Simulation summary

amorphous Ga-Zn-O with Ga:Zn = 2:1, Ga atom (with a share of the trapped electrons; neighbours O at 1.86, 1.88 and 2.03 Å; nearest metal Ga at 2.72 Å; 1.51 Å from the defect) at an O vacancy (charge 0; the missing O was bonded to 2 Ga and 1 Zn; nearest metals Ga at 1.5 Å, Ga at 1.7 Å, Zn at 2.6 Å, Zn at 3.2 Å and Ga at 3.6 Å)
functional: LAK ΔSCF on r²SCAN geometries
remark: not checked against measurements; a learned potential made the glass
Ga 2p XPS binding energy shift vs. the mean over Ga atoms in the defect-free film: -0.12 eV